LiGdSeS (R3m) by DFT-r2SCAN -> magnetic moment 0.00 μ_B/atom
rhombohedral Tl3VF6 (R-3m) by r2SCAN+U -> magnetic moment 0.20 μ_B/atom
trigonal ordered Cs1.5Li0.5CuBr4 (P-3m1) by r2SCAN+rVV10 -> magnetic moment 0.14 μ_B/atom
rhombohedral Cs2CoPu3O12 (R-3m) by DFT-r2SCAN -> magnetic moment 0.39 μ_B/atom
triclinic C22H12N6NiS4 (P-1) by r2SCAN+rVV10 -> magnetic moment 0.00 μ_B/atom
tetragonal LaYSc2Co (P4/mmm) by DFT-r2SCAN -> magnetic moment 0.00 μ_B/atom
PuPd2Si2 (I4/mmm) by DFT-r2SCAN -> magnetic moment 0.00 μ_B/atom
monoclinic K2Zn2CrSe4 (C2/m) by r2SCAN+rVV10 -> magnetic moment 0.00 μ_B/atom
Sr3CuTa2O9 (C2/m) by r2SCAN+U -> magnetic moment 0.00 μ_B/atom
Cu6TaO8 (I422) by DFT-r2SCAN -> magnetic moment 0.00 μ_B/atom
monoclinic Cs2KSb2 (C2/c) by r2SCAN+rVV10 -> magnetic moment 0.20 μ_B/atom
Ba4CaCu2Cr4F28 (C2) by r2SCAN+U -> magnetic moment 0.21 μ_B/atom
monoclinic CuMg(SeO4)2 (P21/c) by r2SCAN+U -> magnetic moment 0.00 μ_B/atom
orthorhombic Mg14NiVO16 (Pmmm) by r2SCAN+U -> magnetic moment 0.00 μ_B/atom
triclinic CrTi6O12 (P-1) by r2SCAN+U -> magnetic moment 0.32 μ_B/atom
NaLaCoWO6 (P21) by r2SCAN+U -> magnetic moment 0.00 μ_B/atom
monoclinic Sc2Zr4In3 (C2/m) by DFT-r2SCAN -> magnetic moment 0.00 μ_B/atom
Mn2RhS6 (C2/m) by r2SCAN+rVV10 -> magnetic moment 0.58 μ_B/atom
monoclinic AlTi3S6 (C2/c) by DFT-r2SCAN -> magnetic moment 0.00 μ_B/atom
tetragonal PuMnRuSi2 (I-4m2) by DFT-r2SCAN -> magnetic moment 0.00 μ_B/atom
tetragonal FeVO4 (I-4) by r2SCAN+U -> magnetic moment 0.00 μ_B/atom
Sc4Co2Ir (R-3m) by DFT-r2SCAN -> magnetic moment 0.00 μ_B/atom
monoclinic Fe2F5·2H2O (C2/c) by r2SCAN+U -> magnetic moment 0.00 μ_B/atom; vs experiment: Fe2F5(H2O)2 (Imma): saturation moment per atom 0.0654 μB (powder, spontaneous moment, low temperature, magnetization)
triclinic C26H28Cl2CuN4Se4 (P-1) by r2SCAN+rVV10 -> magnetic moment 0.00 μ_B/atom